Cs2MnBr4Cl2 (I4/mmm) was studied in r2SCAN+U+rVV10, where its distance to the next valence band of its spin equals 0.32 eV.

VFr₂Se₂S (C2/m, #12) was studied in r2SCAN+rVV10, where its volume equals 37.0 Å³/atom.